First-principles data

1. VN (P-6m2), Ag migration by the interstitial mechanism: r²SCAN (remark: not checked against measurements) energy cost of the true interstitial over the most stable form, where it replaces a host atom on its site 0.88 eV